{"formula": "TaMoN2", "sg": "P-3m1", "xc": "PBE", "remark": "doubtful: it includes the strain energy of another functional's geometry", "formation energy [eV/atom]": -0.65}
{"formula": "MnS", "sg": "R-3m", "xc": "PBE0", "calculated band gap [eV]": 3.58}
{"formula": "ZrSSe", "case": "sheet", "xc": "HSE06@PBE", "ionization energy [eV]": 6.23}
{"formula": "Rb2Ag2Ti2PN3", "sg": "Fmm2", "xc": "PW91", "calculated band gap [eV]": 0.47}